Computed values

formula; symmetry; theory; formation energy from the elements [eV atom⁻¹]
Sc3Y2N5; I4/mmm; DFT (PBEsol); -1.9